Calculated properties

Formula, Space group, Case, Method, Remark, Surface energy [J m-2]
PbLi2Na2Sb2, R-3m, "(10-11) surface plane, film 8.4 angstroms in thickness", HSE, -, 0.49
NiRh5Ir4, P4/mmm, "(110) surface plane, film 3.8 angstroms in thickness", HSE, doubtful: it includes the strain energy of another functional's geometry, 2.68
Pd2Cr2C, R-3m, "(10-11) surface plane, film 7.2 angstroms in thickness", r²SCAN, doubtful: the reference from which the result counts may be unsound, 1.39
LaZnPS, R-3m, "(11-20) surface, 4.3 Å film", GGA-PBEsol, -, 0.53
NiIr, I4_1/amd, "(100) surface plane, film 3.6 angstroms in thickness", GGA-PBEsol, -, 2.87
Ni5Co6Fe, Immm, "(001) surface plane, film 10.3 angstroms in thickness", GGA-PBEsol, -, 2.79
AlWO4, Cmmm, "(010) surface plane, film 13.3 angstroms in thickness", DFT-LDA, doubtful: it includes the strain energy of another functional's geometry, 1.23
GaAuZr, Pnma, "(010) surface plane, film 8.0 angstroms in thickness", HSE, doubtful: it includes the strain energy of another functional's geometry, 1.94
Ni2CoMo, Cmcm, "(001) surface plane, film 4.1 angstroms in thickness", r2SCAN+rVV10, -, 2.74
V6Mo, C2/m, "(100) surface, 8.9 Å film", GGA-PBEsol, -, 3.11
AlGa2InO6, C2/c, "(001) surface plane, film 10.4 angstroms in thickness", SevenNet-0 (machine-learned potential), -, 1.14
NiCoMn2, I-4m2, "(100) surface plane, film 5.2 angstroms in thickness", r²SCAN, doubtful, 1.81
Ni4Co2Zr, I4/mmm, "(101) surface plane, film 3.7 angstroms in thickness", HISS, doubtful: it includes the strain energy of another functional's geometry, 1.66
Ba4GeBr4, C2/m, "(001) surface plane, film 10.0 angstroms in thickness", PET-MAD-S 1.6 (machine-learned potential), -, 0.12
VMo, P4/nmm, "(101) surface, 10.9 Å film", HSE, doubtful: it includes the strain energy of another functional's geometry, 3.16
Pt2ZrMg3, Pmc2_1, "(110) surface plane, film 11.2 angstroms in thickness", r2SCAN+SOC, doubtful: it includes the strain energy of another functional's geometry, 1.51
PdAsS, P2_13, "(001) surface plane, film 8.9 angstroms in thickness", GGA-PBEsol, -, 0.57
stannite copper iron tin sulfide, -, "(100) surface plane, film 8.1 angstroms in thickness", PBEsol+SOC, not the ground state, 0.81
Zn3Cd2SSe4, C2, "(100) surface plane, film 9.1 angstroms in thickness", GGA-PBEsol, -, 0.71
Ir2MoTi3, Cmmm, "(100) surface plane, film 4.4 angstroms in thickness", r²SCAN, -, 2.46
fluorite-type uranium dinitride, -, "(111) surface plane, film 15.1 angstroms in thickness", LDA+SOC, -, 1.40
CaAg2Se2, P-3m1, "(11-20) surface, 8.6 Å film", mBEEF, doubtful: it includes the strain energy of another functional's geometry, 0.46
KNi2Sb2P2, Immm, "(100) surface, 9.4 Å film", GGA-PBEsol, -, 0.88
InIr2U2, P4/mbm, "(100) surface plane, film 3.8 angstroms in thickness", PBEsol+SOC, -, 1.91
SrAg2GeSi, I4mm, "(100) surface, 8.7 Å film", r²SCAN, -, 1.00
AgAu5, P-62m, "(10-10) surface plane, film 4.3 angstroms in thickness", r2SCAN+SOC, doubtful: it includes the strain energy of another functional's geometry, 1.18
Al2Pt5Y, I4/mmm, "(100) surface plane, film 8.1 angstroms in thickness", MACE-MPA-0 (machine-learned potential), -, 1.47
Al4CuAg2Ir, P3m1, "(11-20) surface plane, film 10.5 angstroms in thickness", r²SCAN, "doubtful: the cells may differ in a second way, such as a distortion that only some of them made, so their differences needn't come from the stated change", 1.38
RuSrGe3, P6_3/mmc, "(11-20) surface plane, film 9.2 angstroms in thickness", HSE12, doubtful: it includes the strain energy of another functional's geometry, 1.26
Y2ZrN3, P-3m1, "(10-10) surface, 11.6 Å film", r2SCAN+SOC, doubtful: it includes the strain energy of another functional's geometry, 2.35
calcium metagermanate perovskite, Pnma, "(001) surface plane, film 10.5 angstroms in thickness", MACE-MPA-0 (machine-learned potential), -, 1.03
LiC2HO2, P-1, "(010) surface, 4.7 Å film", r²SCAN, -, 0.32